{"formula": "Ag2 cluster on Ru(0001)", "case": "lowest form found, unreacted with the surface", "xc": "r2SCAN+rVV10", "remark": "this method missed its lab check; the program warned about an electronic state", "energy released per atom when isolated adatoms aggregate into the cluster (positive if exothermic) [eV]": 0.06, "reaction energy for cluster(N) → cluster(N−1) + isolated adatom, all adsorbed [eV]": 0.12, "E_f/atom, referenced to the bulk metal [eV]": 0.10, "E_b = (E_slab + n E_atom − E_cluster/slab)/n [eV]": 3.07}
{"formula": "a 5-atom Cu cluster on monolayer MoTe2", "case": "lowest form found, unreacted with the surface", "xc": "rev-vdW-DF2", "remark": "the same calculation in r2SCAN+rVV10 missed its lab check", "energy released per atom when isolated adatoms aggregate into the cluster (positive if exothermic) [eV]": 0.82, "reaction energy for cluster(N) → cluster(N−1) + isolated adatom, all adsorbed [eV]": 1.23, "E_f/atom, referenced to the bulk metal [eV]": 1.43, "E_b = (E_slab + n E_atom − E_cluster/slab)/n [eV]": 2.17, "E_3 + E_2 − E_N (adsorbed clusters, N the total number of atoms) [eV]": 1.53}
{"formula": "a 6-atom W cluster on Ta(110)", "case": "lowest form found, unreacted with the surface", "xc": "r2SCAN+rVV10", "remark": "this method missed its lab check", "energy released per atom when isolated adatoms aggregate into the cluster (positive if exothermic) [eV]": 0.74, "reaction energy for cluster(N) → cluster(N−1) + isolated adatom, all adsorbed [eV]": 1.20, "E_f/atom, referenced to the bulk metal [eV]": 1.12, "E_b = (E_slab + n E_atom − E_cluster/slab)/n [eV]": 7.23, "E_4 + E_2 − E_N (adsorbed clusters, N the total number of atoms) [eV]": 1.40, "E_3 + E_3 − E_N (adsorbed clusters, N the total number of atoms) [eV]": 1.61}
{"formula": "a 6-atom Cu cluster on Mo(110)", "case": "lowest form found, unreacted with the surface", "xc": "PBEsol", "remark": "the same calculation in r2SCAN+rVV10 missed its lab check", "energy released per atom when isolated adatoms aggregate into the cluster (positive if exothermic) [eV]": 0.32, "reaction energy for cluster(N) → cluster(N−1) + isolated adatom, all adsorbed [eV]": 0.46, "E_f/atom, referenced to the bulk metal [eV]": 0.02, "E_b = (E_slab + n E_atom − E_cluster/slab)/n [eV]": 4.06, "E_4 + E_2 − E_N (adsorbed clusters, N the total number of atoms) [eV]": 0.59, "E_3 + E_3 − E_N (adsorbed clusters, N the total number of atoms) [eV]": 0.71}
{"formula": "3-atom nickel cluster on an unsupported MoS₂ monolayer with one out of 16 upper-layer S atoms missing", "case": "lowest form found, unreacted with the surface", "xc": "r2SCAN+rVV10", "remark": "this method missed its lab check; each separated part has a vacancy of its own", "energy released per atom when isolated adatoms aggregate into the cluster (positive if exothermic) [eV]": -0.37, "reaction energy for cluster(N) → cluster(N−1) + isolated adatom, all adsorbed [eV]": -0.05}
{"formula": "cluster of 3 W atoms on a MoSe₂ monolayer", "case": "lowest form found, unreacted with the surface", "xc": "rev-vdW-DF2", "remark": "the same calculation in r2SCAN+rVV10 missed its lab check; rests on an intact structure that is metastable against reacting with the surface; the flat form isn't level", "energy released per atom when isolated adatoms aggregate into the cluster (positive if exothermic) [eV]": 2.67, "reaction energy for cluster(N) → cluster(N−1) + isolated adatom, all adsorbed [eV]": 4.36, "E_f/atom, referenced to the bulk metal [eV]": 4.33, "E_b = (E_slab + n E_atom − E_cluster/slab)/n [eV]": 4.40}
{"formula": "a 2-atom Ta cluster on bare Si(100), with buckled dimers (p(2×2))", "case": "lowest form found, unreacted with the surface", "xc": "PBEsol", "remark": "the same calculation in r2SCAN+rVV10 missed its lab check; may include a change of the surface itself; rests on an intact structure that is metastable against reacting with the surface", "energy released per atom when isolated adatoms aggregate into the cluster (positive if exothermic) [eV]": -0.36, "reaction energy for cluster(N) → cluster(N−1) + isolated adatom, all adsorbed [eV]": -0.72, "E_f/atom, referenced to the bulk metal [eV]": 1.72, "E_b = (E_slab + n E_atom − E_cluster/slab)/n [eV]": 7.21}
{"formula": "Mo_4 on TiN(111):NH, with NH in all sites of the next N layer", "case": "lowest form found, unreacted with the surface", "xc": "RPBE", "remark": "the same calculation in r2SCAN+rVV10 missed its lab check; rests on an intact structure that is metastable against reacting with the surface; an idealized termination", "energy released per atom when isolated adatoms aggregate into the cluster (positive if exothermic) [eV]": 0.88, "reaction energy for cluster(N) → cluster(N−1) + isolated adatom, all adsorbed [eV]": 1.79, "E_f/atom, referenced to the bulk metal [eV]": 2.31, "E_b = (E_slab + n E_atom − E_cluster/slab)/n [eV]": 3.34, "E_2 + E_2 − E_N (adsorbed clusters, N the total number of atoms) [eV]": 2.83}
{"formula": "Mn_6/h-BN monolayer", "case": "lowest form found, unreacted with the surface", "xc": "rev-vdW-DF2", "remark": "the same calculation in r2SCAN+rVV10 missed its lab check; a cluster changed between flat and heaped in this method", "energy released per atom when isolated adatoms aggregate into the cluster (positive if exothermic) [eV]": 1.54, "reaction energy for cluster(N) → cluster(N−1) + isolated adatom, all adsorbed [eV]": 2.58, "E_b = (E_slab + n E_atom − E_cluster/slab)/n [eV]": 1.70, "E_4 + E_2 − E_N (adsorbed clusters, N the total number of atoms) [eV]": 4.69, "E_3 + E_3 − E_N (adsorbed clusters, N the total number of atoms) [eV]": 5.16}
{"formula": "a 6-atom Rh cluster on bare AlN(10-10)", "case": "lowest form found, unreacted with the surface", "xc": "PBEsol", "remark": "the same calculation in r2SCAN+rVV10 missed its lab check; a larger cell may hold a lower, longer shape; the flat form isn't level", "energy released per atom when isolated adatoms aggregate into the cluster (positive if exothermic) [eV]": 1.04, "reaction energy for cluster(N) → cluster(N−1) + isolated adatom, all adsorbed [eV]": 1.56, "E_f/atom, referenced to the bulk metal [eV]": 1.55, "E_b = (E_slab + n E_atom − E_cluster/slab)/n [eV]": 5.12, "E_4 + E_2 − E_N (adsorbed clusters, N the total number of atoms) [eV]": 1.99, "E_3 + E_3 − E_N (adsorbed clusters, N the total number of atoms) [eV]": 1.80}
{"formula": "Ta4 adsorbed on single-layer 1T-HfS₂", "case": "lowest form found, unreacted with the surface", "xc": "r2SCAN+rVV10", "remark": "this method missed its lab check; rests on an intact structure that is metastable against reacting with the surface", "energy released per atom when isolated adatoms aggregate into the cluster (positive if exothermic) [eV]": 0.45, "E_f/atom, referenced to the bulk metal [eV]": 2.67, "E_b = (E_slab + n E_atom − E_cluster/slab)/n [eV]": 5.63, "E_2 + E_2 − E_N (adsorbed clusters, N the total number of atoms) [eV]": 3.36}
{"formula": "4-atom Ir cluster on β-Si₃N₄(101̄0) with 4.5 NH₂ and 4.5 NH per nm²", "case": "lowest form found, unreacted with the surface", "xc": "rev-vdW-DF2", "remark": "the same calculation in r2SCAN+rVV10 missed its lab check; an atom lies within the surface; may include a change of the surface itself; rests on an intact structure that is metastable against reacting with the surface", "energy released per atom when isolated adatoms aggregate into the cluster (positive if exothermic) [eV]": 2.06}
{"formula": "Al4 cluster on Rh(111)", "case": "lowest form found, unreacted with the surface", "xc": "r2SCAN+rVV10", "remark": "this method missed its lab check; a larger cell may hold a lower, longer shape; the program warned about an electronic state; the slab's magnetism may be an artefact", "energy released per atom when isolated adatoms aggregate into the cluster (positive if exothermic) [eV]": 0.14, "reaction energy for cluster(N) → cluster(N−1) + isolated adatom, all adsorbed [eV]": 0.12, "E_f/atom, referenced to the bulk metal [eV]": -1.15, "E_b = (E_slab + n E_atom − E_cluster/slab)/n [eV]": 4.89, "E_2 + E_2 − E_N (adsorbed clusters, N the total number of atoms) [eV]": 0.45}
{"formula": "Ti_4/α-cristobalite SiO₂(101), F coverage 4.9 per nm²", "case": "lowest form found, unreacted with the surface", "xc": "HSE06+D3(BJ)//r2SCAN+rVV10", "remark": "the same calculation in r2SCAN+rVV10 missed its lab check; may include a change of the surface itself; rests on an intact structure that is metastable against reacting with the surface; its magnetic state differs between methods; the flat form isn't level", "energy released per atom when isolated adatoms aggregate into the cluster (positive if exothermic) [eV]": 1.86, "E_b = (E_slab + n E_atom − E_cluster/slab)/n [eV]": 2.23, "E_2 + E_2 − E_N (adsorbed clusters, N the total number of atoms) [eV]": 2.50}
{"formula": "Cu_6 cluster on H-terminated Si₀.₅Ge₀.₅(100)-(2×1) (one H per dimer atom)", "case": "lowest form found, unreacted with the surface", "xc": "rev-vdW-DF2", "remark": "the same calculation in r2SCAN+rVV10 missed its lab check; an atom lies within the surface; includes the cost of raising sunken adatoms to the surface; a larger cell may hold a lower, longer shape; rests on an intact structure that is metastable against reacting with the surface", "energy released per atom when isolated adatoms aggregate into the cluster (positive if exothermic) [eV]": 0.72, "reaction energy for cluster(N) → cluster(N−1) + isolated adatom, all adsorbed [eV]": 0.97}
{"formula": "Ag6 cluster on Cu(111)", "case": "lowest form found, unreacted with the surface", "xc": "r2SCAN+rVV10", "remark": "this method missed its lab check; a larger cell may hold a lower, longer shape", "energy released per atom when isolated adatoms aggregate into the cluster (positive if exothermic) [eV]": 0.22, "reaction energy for cluster(N) → cluster(N−1) + isolated adatom, all adsorbed [eV]": 0.40, "E_f/atom, referenced to the bulk metal [eV]": 0.23, "E_b = (E_slab + n E_atom − E_cluster/slab)/n [eV]": 2.95, "E_4 + E_2 − E_N (adsorbed clusters, N the total number of atoms) [eV]": 0.64, "E_3 + E_3 − E_N (adsorbed clusters, N the total number of atoms) [eV]": 0.74}